First-principles data

monoclinic americium diiodide (space group P21/c), Se_I (3-fold site), 1 in 16 by DFT-PBEsol -> total spin magnetic moment of the cell 55 μB, maximum atom-resolved spin moment 6.581 μB
Ag8In (space group I4/mmm), (100) surface, 13.0 Å film by DFT-r2SCAN -> average nearest-neighbor distance ⟨d_NN⟩ 2.858 angstrom, separation of the film's two opposite outermost atomic planes 11.46 angstrom, shortest nearest-neighbor distance 2.807 angstrom
tetragonal CaNi4Si2 (space group I4/mcm), (1 0 1) surface, 7.6 Å film by DFT-PBEsol -> electron work function 3.92 eV
orthorhombic MoTa3 (space group Imma), (1 1 0) surface, 7.9 Å film by DFT-r2SCAN -> calculated band gap E_g 0.00 eV